According to WC, Ti2Cu2Co2ZnAl in P-4m2, no. 115 (lattice fixed to that of Ti2Ir2Co2ZnAl) has a calculated VBM–CBM gap of 0.00 eV.